gaseous MoO2Me⁺, singlet, cation of: methyldioxomolybdenum
functional: ωB97X-D3(BJ)
zero-point vibrational energy (ZPVE): 1.146 eV
lowest harmonic vibrational wavenumber: 131 cm^-1
highest harmonic frequency ω_max: 3167 cm^-1

bare α-Al2O3(0001), recoil ejection of Al from the surface, kick along the outward normal to the Al atom, which has 6 Al-O bonds to the surface and lies 1.01 Å below the highest atom, 1.37 nm² cell at 0 K, one trajectory after a recoil of 25.2 eV
functional: r²SCAN molecular dynamics
force on aluminum directed back towards the surface at 34.21 fs: 2.64 eV/Å
force on aluminum directed back towards the surface at 40.36 fs: 2.77 eV/Å
force on aluminum directed back towards the surface at 48.51 fs: 2.53 eV/Å
force on aluminum directed back towards the surface at 56.12 fs: 2.12 eV/Å
force on aluminum directed back towards the surface at 66.42 fs: 1.64 eV/Å
force on aluminum directed back towards the surface at 78.17 fs: 1.06 eV/Å

gas-phase dissociation Ir(hfac)(C2H4)⁻ → Ir(C2H4)⁻ + hfac, hfac: hexafluoroacetylacetonato
functional: ωB97M-V//ωB97X-D3(BJ)
remark: not checked against measurements; a ground state's spin is unsure; spin-contaminated
energy change on dissociation at 0 K: 5.36 eV

hydroxylated (101) face of α-cristobalite (SiO2) bearing 4.9 Q³ silanols per nm², etch step (*O)3Si(OCH3) + H2O(g) → (*O)3Si(OH) + CH3OH(g) (H2O replacing OCH3), 1.63 nm² surface cell
functional: r²SCAN+rVV10
remark: this method missed its lab check on barriers
intrinsic activation barrier (referenced to the adsorbed reactants): 1.58 eV
TS energy relative to isolated reactants: 0.85 eV
reverse barrier height measured from the adsorbed product state: 1.40 eV

free-standing hexagonal BN monolayer with one B atom replaced by Mo
functional: r²SCAN+rVV10
remark: depends on the cell's size; not checked against measurements
formation energy of the uncharged defect relative to body-centred cubic molybdenum and alpha-boron: 6.75 eV

fluorinated wurtzite ZnO(0001), with 5.6 bridging F per nm², etch step *ZnF + HF(g) → *ZnF-F + H (on 1 O) (HF splitting its H-F bond), initial O–Zn bond lengths of 1.93, 1.93, 1.93 and 1.98 Å for one O at the site, 1.08 nm² cell
functional: transition-state theory on HSE06-D3(BJ)//r²SCAN+rVV10
remark: not checked against measurements; a barrierless path may exist; the polar slab has an unscreened field
base-10 logarithm of the reaction rate in s⁻¹ per unoccupied site, starting from the gaseous reactant at 1 Torr and 250 °C: -0.7
base-10 logarithm of the reaction rate in s⁻¹ per unoccupied site, starting from the gaseous reactant at 1 Torr and 600 °C: 0.7
log10(k/s⁻¹) for barrier crossing from the adsorbed state at 25 °C: -8.9
log10(k/s⁻¹) for barrier crossing from the adsorbed state at 250 °C: 0.6
log10(k/s⁻¹) for barrier crossing from the adsorbed state at 600 °C: 5.6

MoNiP2 (molybdenum nickel phosphide) in P6_3/mmc, No. 194, relaxed using the r2SCAN functional
functional: LAK + Boltzmann transport with a constant mean free path
remark: not checked against measurements
Δρ⊥/ρ0 (orbital, averaged over three axes, Bλ = 100 T·nm): 1.4 %
Δρ⊥/ρ0 (orbital, averaged over three axes, Bλ = 1000 T·nm): 60 %
orbital Δρ∥/ρ0 averaged over three axes at Bℓ = 100 T·nm: 0.63 %
orbital Δρ∥/ρ0 averaged over three axes at Bℓ = 1000 T·nm: 12 %

the gas-phase protolysis Ir(acac)(CO)2 + H2O2 → Ir(OOH)(CO)2 + Hacac, Hacac: acetylacetone (enol), acac: acetylacetonate
functional: ωB97X-D3(BJ)
S(TS) − S(separated reactants) at 298 K and 1 bar on the singlet spin surface: -164.2 J/(mol K)
ZPE correction to the singlet barrier height measured from the isolated reactants: -0.8 kJ/mol

amorphous 3:2:1 indium-gallium-zinc oxide, O atom (bonded to 2 In and 1 Ga at 1.84 to 2.18 Å), non-defective cell, melt-quench realization 2
functional: LAK on r²SCAN geometries
remark: such values missed their lab check; a learned potential made the glass
nuclear quadrupole coupling constant C_Q of ¹⁷O: 6.13 MHz

H-atom loss on electron ionization of gaseous HfHF2 (products: HfF2⁺ + H + 2 e⁻)
functional: r²SCAN-D4//ωB97X-D3(BJ)
remark: not checked against measurements
thermochemical threshold at 0 K: 10.62 eV

clean (0001) surface of ruthenium, (benzene)(1,3-cyclohexadiene)ruthenium adsorbed on a full inhibitor layer of aniline (bound by aniline → C6H6N* + ½ H2; 1.9 per nm²), less one molecule per cell,, 1.57 nm² supercell
functional: r²SCAN+rVV10
remark: not checked against measurements
adsorption energy of the intact molecule, negative when bound: -2.90 eV

anatase TiO2 with 4 Ti replaced by Si in a supercell of 8 formula units, single SQS, zero stress, space group P2221, ideal anatase axes with a ≤ b, single domain at 0 K and constant strain
functional: r²SCAN+rVV10 with PBEsol's Born charges and ε∞
remark: this method missed its lab check
large-signal permittivity along b over ±1 MV/cm: 21.9
change in polarization along b on applying 1 MV/cm: 1.85 μC cm⁻²
ESD at 1 MV/cm along b: 0.92 J/cm³

(100)-oriented FCC rhodium surface with roughness from 0.25 ML of random on-lattice Rh adatoms, average of 2 samples, 116 Å² surface supercell
functional: r²SCAN + Boltzmann transport
remark: this method missed its lab check
degree of diffuse electron scattering, 1 - p (0 when purely specular): 0.771
surface-scattering contribution to the resistivity–thickness product per surface, thick-film limit: 5.13 μΩ cm nm

C dangling bond (backed by three Si) with added H near the interface of nitrided SiO2 on the polar faces of 4H-SiC, 1.0 Å into the 4H-SiC from interface 2, the C face, (000-1), of 4H-SiC against nitrided SiO2
functional: HISS
remark: one site in one model; a lower structure may be missing; the same calculation in HSE06 missed its lab check
hydrogen binding energy (positive when bound, relative to the free atom) for a charge-conserving reaction at q = 0: 4.34 eV
Eb(H) (free-atom reference, EF = EV of 4H-SiC, positive if bound): 4.34 eV
energy released on binding a free H atom with the Fermi level in the middle of the 4H-SiC band gap: 4.34 eV
H binding energy relative to the gas-phase atom (positive when bound, electron chemical potential at the 4H-SiC CBM): 2.80 eV

bare RuAl(110), surface Ru atom (bonded to 6 Al and 4 Ru, and to 2 Cl and Mo of the adsorbate; 0.4 Å above the adsorbate-free surface's top heavy atom) beside intact adsorbed MoOCl4, coverage 1.00 per nm²
functional: r²SCAN ΔSCF on r²SCAN+rVV10 geometries
remark: its lab check passed, but had no case like this; at best metastable, as a reacted form is lower
Ru 3d5/2 binding energy shift relative to the substrate peak: 0.55 eV
initial-state contribution to the substrate-referenced ruthenium 3d5/2 binding-energy shift: 0.75 eV
final-state (screening) contribution to the Ru 3d5/2 binding energy shift from the substrate line: -0.20 eV

o-HfO2 in Pca2_1, No. 29, Cd-on-Hf substitution (CdHf), chemical potentials referenced to the elemental phases
functional: rev-vdW-DF2 with HSE06 band edges
remark: not checked against measurements
ΔHf (EF = E_VBM + Eg/2): 7.21 eV
preferred defect charge q with the electron chemical potential at mid-gap: -2 e